Compound, Symmetry, System, Functional, Remark, Result
amorphous In-Ga-O with In:Ga = 1:1, -, "Ga atom (bonded to 4 O at 1.84 to 1.85 Å), quenched structure 3, no defects", r2SCAN with semicore states, such values missed their lab check; a learned potential made the glass, gallium-71 quadrupolar coupling C_Q -13.3 MHz
Mo, Im-3m, "under uniaxial compression along [111], all other stress components relaxed", r2SCAN meta-GGA, past the first instability in r2SCAN, deformation energy (24% compressive strain) 1882.6 meV atom⁻¹; deformation energy (26% compressive strain) 2417.1 meV atom⁻¹; deformation energy (28% compressive strain) 3085.6 meV atom⁻¹; deformation energy (30% compressive strain) 3929.3 meV atom⁻¹
Be3Ta, R-3m, DFT-r2SCAN optimised crystal structure, HSE06 hybrid DFT, -, average Fermi velocity 5.76 ×10⁵ m/s
H transfer from adsorbed CH3CH2CH2CH2 to the Ni/Si-terminated NiSi(010) surface (unit cell with b < a < c) to give CH3CH2CH2CH* and H*, -, -, harmonic transition-state theory on optB88-vdW//rev-vdW-DF2, the same calculation in rev-vdW-DF2 missed its lab check on barriers, lg(k_fwd/s⁻¹) at 200 °C -0.4; lg(k_fwd/s⁻¹) at 300 °C 2.0; lg(k_fwd/s⁻¹) at 400 °C 3.7; base-10 logarithm of the per-site reverse rate constant in s⁻¹ at 300 °C and unit coverages 0.9
(0001) face of ruthenium with 25% of its hcp hollows filled by oxygen in a 2×2 superstructure, -, "intact adsorbed MoCl5, at a coverage of 0.99/nm²", r2SCAN on r2SCAN+rVV10 geometries, "at best metastable, as a reacted form is lower", Φ (with adsorbate) 6.36 eV
gas-phase ligand-exchange reaction AlF3 + SiH2Cl2 → AlHF2 + SiHCl2F, -, -, ωB97X-D3(BJ), -, d(Al-F) for the reacting bond of reactant 1 1.64 Å; MBO of the reacting Al–F bond in reactant 1 1.15; q_Hirshfeld(Al) in the first reactant 0.86 e; R_Si–H (reacting bond in reactant 2) 1.47 Å; Mayer bond order (MBO) of the reactive Si–H bond in the second reactant 0.94; charge on the silicon centre in the second reactant by Hirshfeld partitioning 0.35 e
NH2NH(a) → NH2N(a) + H(a) on TiN(100)-N/Ti, -, -, rev-vdW-DF2, -, "length of the breaking N-H bond in the transition state 1.50 Å; ν‡ (magnitude of the imaginary frequency, fixed slab) 417 cm-1; net atomic Bader charges summed over the adsorbate in the transition state -0.45 e; change in forward activation energy on including zero-point energy -0.11 eV"
the gas-phase dissociation SnMe3(NC4H8) → SnMe2(NC4H8) + CH3, -, ligand: pyrrolidino, B2GP-PLYP-D3(BJ)//ωB97X-D3(BJ), not checked against measurements, "bond strength (BDE, 0 K) 2.76 eV"
Pb_S point defect in suspended monolayer 2H-MoS2, -, -, HSE06 hybrid DFT, "such sites, shapes and spins missed their lab check", net magnetic moment from spin at q = -2 0.0 Bohr magnetons; Pb–Mo bond length to the nearest neighbor (q = -2) 2.93 Å; Q_B(Pb) at q = -2 0.34 e
"H2O impurity (one molecule, intact or as two OH) in amorphous InGaZnO4 from a 270 K/ps quench", -, "charge 0, as two hydroxyls, with O bonded to Zn at 2.00 Å, Zn at 2.06 Å, Ga at 2.11 Å, and O bonded to Zn at 2.06 Å, In at 2.11 Å", r2SCAN meta-GGA, a learned potential made the glass, highest harmonic wavenumber of the defect with the host atoms frozen 3785 cm-1; mean Bader atomic charge Q_B of the specified O atoms -1.25 e
amorphous HfO2 with 6.7×10¹⁴ OH/cm², -, "reaction OH* + PhPO3H2 → C6H6O3P* + H2O (with further changes of bonds; PhPO3H2 = phenylphosphonic acid), A = 1.19 nm², P = 10 Pa", transition-state theory on HSE06-D3(BJ)//r2SCAN+rVV10, r2SCAN+rVV10 missed its lab check on sticking probabilities; one patch of a glass that a learned potential made; with estimated vibrations, Arrhenius activation energy referenced to the adsorbed state at 250 °C 0.12 eV; decadic logarithm of the rate coefficient in s⁻¹ for reaction out of the adsorbed state at 250 °C 11.3; log10 of the reactive sticking coefficient at 250 °C 0.0
rutile SnO2, P42/mnm, Ga on Sn's site, DD-RSH-CAM, the host's gap may be too wide; this method missed its lab check, (0/1-) CTL above the VBM 1.97 eV; (0/1-) CTL below the CBM 2.17 eV
polar orthorhombic (Pca21) ZrO2 with Ce on 6.25% of the cation sites, -, "(111) film, +2% biaxial strain, one Zr30Ce2O64 SQS, lowest-barrier unconstrained switching path found, 32 f.u.", r2SCAN+rVV10, not checked against measurements, ferroelectric switching energy barrier 17.0 meV per formula unit
3C-SiC, F-43m, "Cl on C's site, 3C polytype, charge +2, spin 1/2, about Td symmetry, nucleus: Cl with 4 Si at 2.30 to 2.31 Å, part of the defect, 2.3 Å from the atom with the most spin", DD-PBE0 on HSE06 geometries, the cell is far too small for this state; the isotropic part lacks core polarization, isotropic part of the ³⁵Cl hyperfine interaction 96.2 MHz; anisotropic ³⁵Cl hyperfine parameter b (A∥ = a + 2b) 0.00 MHz
gas-phase ion-pair formation e⁻ + W(C2Me2)(CO)4 → W(CO)4⁻ + MeC≡CMe⁺ + e⁻, -, C2Me2: 2-butyne, ωB97M-V//ωB97X-D3(BJ), not checked against measurements, thermochemical threshold at 0 K 9.92 eV
clean Pt(111), -, "reaction RuCpEt(CO)2 → C9H9O2Ru* + H* (by C-H scission; RuCpEt(CO)2 = dicarbonyl(cyclopentadienyl)(ethyl)ruthenium), A = 1.07 nm², P = 10 Pa", transition-state theory on optB88-vdW//r2SCAN+rVV10, r2SCAN+rVV10 missed its lab check on sticking probabilities; its electronic state is in doubt; with estimated vibrations, Arrhenius activation energy referenced to the adsorbed state at 250 °C 0.61 eV; decadic logarithm of the rate coefficient in s⁻¹ for reaction out of the adsorbed state at 250 °C 6.6; log10 of the backward rate constant (s⁻¹) at 250 °C 7.7; log10 of the reactive sticking coefficient at 250 °C 0.0
hexagonal GaN, -, "Mg_Ga–B_Ga, charge -1, atom: Mg with 4 N at 2.02 to 2.09 Å, part of the defect", r2SCAN ΔSCF, "such values missed their lab check, which had only other elements; the frozen core may make Mg's shifts 10 to 20% too large", "Mg 2p XPS chemical shift vs. Mg on the Ga site (q = -1) 0.20 eV; initial-state component of the Mg 2p XPS chemical shift, referenced to magnesium substituting for gallium in the -1 charge state 0.20 eV; final-state contribution to the Mg 2p core-level shift relative to Mg on the Ga site in charge state -1 0.00 eV"
gas-phase reaction SiH2Br2 → SiHBr + HBr, -, -, PBE0-D3(BJ), -, "heat of reaction at 298 K (ΔH, negative if exothermic) 277.0 kJ/mol; reaction entropy change at 298 K, 1 bar 152 J/(mol K)"
bilayer of a-HfO2 on top of a-Al2O3, -, O atom (bonded to 2 Al at 1.73 to 2.11 Å and 1 Hf at 2.00 Å; 3.4 Å from the defect's centre; 0.5 Å into the amorphous Al2O3 from the interface) at interstitial H (charge +1; 1.9 Å into the amorphous Al2O3 from the interface) in a stack, HSE06 hybrid DFT, one small model of the interface, q_IAO(O) in the ground state -0.81 e
pristine α-Al2O3(0001), -, "O atom (bonded to H and C) of intact adsorbed HCOOH, at a coverage of 0.73/nm²", HSE06 ΔSCF on r2SCAN+rVV10 geometries, "not checked against measurements; at best metastable, as a reacted form is lower; less sure, as electrons probably drifted into a level that the hole pulls down", BE(O 1s) − BE(O 1s of O bonded to H and C in gaseous HCOOH) 0.73 eV
Al(dmap)(CH3)2 adsorbed on Ni(111), -, dmap: 1-dimethylamino-2-propoxide, optB88-vdW//rev-vdW-DF2, the same calculation in rev-vdW-DF2 missed its lab check on binding energies, free energy of adsorption with harmonic vibrational contributions at 200 °C and 10 Pa 0.00 eV; free energy of adsorption with harmonic vibrational contributions at 300 °C and 10 Pa 0.28 eV; free energy of adsorption with harmonic vibrational contributions at 400 °C and 10 Pa 0.56 eV
SiCl3SiClSiCl3 + Cl⁺ + 2e⁻ channel in the electron ionization of gas-phase Si3Cl8, -, parent molecule: octachlorotrisilane, B2GP-PLYP-D3(BJ)//ωB97X-D3(BJ), not checked against measurements, thermochemical threshold at 0 K 17.31 eV
"vacancy-compensated Sm-doped Pca2₁ HfO2, Sm on 6.25% of cation sites and vacancies on 1.56% of O sites", -, "cell and ions relaxed to zero stress, single Hf30Sm2O63 SQS cell, single-domain state, 1 along the long axis, 3 along P measured from the fluorite phase", r2SCAN+rVV10, not checked against measurements, piezoelectric coefficient e33 -1.47 C/m2; piezoelectric coefficient e31 -1.48 C/m2; piezoelectric coefficient e32 -1.49 C/m2; piezoelectric coefficient e15 -0.22 C/m2; piezoelectric coefficient e24 0.60 C/m2
amorphous In-Ga-O with In:Ga = 1:2, -, "Ga atom (with a share of the trapped electrons; neighbours O at 1.88, 1.97, 1.98 and 1.99 Å; nearest metal Ga at 2.72 Å; 1.74 Å from the defect) at an O vacancy (charge 0; the missing O was bonded to 1 In and 2 Ga; nearest metals Ga at 1.6 Å, Ga at 1.7 Å, In at 2.2 Å, In at 3.3 Å and Ga at 3.5 Å)", r2SCAN meta-GGA, not checked against measurements; a learned potential made the glass; with the core hole its sign may differ, "ΔE_B(Ga 1s, initial state) with respect to the pristine-film Ga average 0.34 eV; Ga 1s binding energy shift without final-state effects, relative to the same atom in the absence of the defect 0.23 eV"